Calculated properties

With LAK on r2SCAN geometries, we obtain for an In atom (bonded to 5 O at 2.04 to 2.39 Å) in amorphous In-Ga-Zn oxide (In:Ga:Zn = 1:4:1) (defect-free, quenched sample 1) (remark: such values missed their lab check, which had only other elements; a learned potential made the glass) a quadrupole coupling constant C_Q of ¹¹⁵In of -223 MHz.

With harmonic transition-state theory on rev-vdW-DF2, we obtain for the reaction AlBr2* → AlBr* + Br* on Al-terminated Al3Ta(110) (remark: this method missed its lab check on barriers) a base-10 logarithm of the forward reaction rate constant in s⁻¹ at 200 °C of 5.9, a base-10 logarithm of the forward reaction rate constant in s⁻¹ at 300 °C of 7.0 and a base-10 logarithm of the forward reaction rate constant in s⁻¹ at 400 °C of 7.8.

With LAK on r2SCAN geometries, we obtain for a Zn atom (bonded to 4 O; 3.74 Å from the defect) at interstitial H (charge -1; as H on metal; nearest metals Zn at 1.6 Å, Zn at 1.8 Å, In at 2.2 Å, Zn at 2.6 Å and Zn at 3.4 Å) in a-InZnO (In:Zn = 1:3) (remark: such values missed their lab check; a learned potential made the glass; usually not the lowest form at this charge; includes a lasting rearrangement of the glass) a nuclear quadrupole coupling constant C_Q of ⁶⁷Zn of 20.5 MHz.

Calculations on MoO2Br2 adsorbed on a full inhibitor layer of acetylacetone (enol) (bound by Hacac + NH2* → C5H7O2* + NH3; 3.4 per nm²), less one molecule per cell, on NH₂/NH-terminated amorphous Si₃N₄ (4.3 NH₂/nm², 4.3 NH/nm²) (A = 1.16 nm², P = 10 Pa) with transition-state theory on rev-vdW-DF2//r2SCAN+rVV10 (remark: not checked against measurements; one patch of a glass that a learned potential made; the slab has a lower form; with estimated vibrations) yield a log10 of the equilibrium fractional coverage by the intact molecule at 400 °C, ignoring reactions of -7.5.